Calculated properties

Crystal  Case  Theory  Remark  E<sub>seg</sub> (layer 6 → layer 1, threefold site), negative if favorable [eV]  Total-energy difference E<sub>3rd</sub> layer − E<sub>6th</sub> layer [eV]
clean Ge(111)-(2×2) with adatoms  neutral S atom on Ge's site, periodic surface cell, 1.66 nm²  r2SCAN+rVV10  this method missed its lab check  -2.04  -1.18